Computed values

Mg-Sc-Ni compound Mg₄Sc₅Ni in P4/mmm, (101) surface, film 12.6 angstroms in thickness; r2SCAN+rVV10; density of states within about 0.2 eV of the Fermi level 0.859 states/eV per atom; spin polarisation near the Fermi level 21.08 %; largest spin moment on one atom 0.621 μB
lithium oxide LiO₂ in Pbca, (001) surface, film 11.0 angstroms in thickness; SCAN (remark: doubtful: it includes the strain energy of another functional's geometry); surface energy 0.42 J/m2
Mg-Sc-Au compound MgScAu in P6̄2m, substitutional Ag impurity at the Au site (next to 3 Mg and 6 Sc), 1-in-9 replacement; DFT (r2SCAN); density of states within about 0.4 eV of the Fermi level 0.773 states/eV per atom
Hf-Rh-Ni-Zn compound HfRhNiZn in I4̄m2, substitutional Zr impurity at the Hf site, 1-in-8 replacement; r2SCAN+SOC; density of states within about 0.4 eV of the Fermi level 0.370 states/eV per atom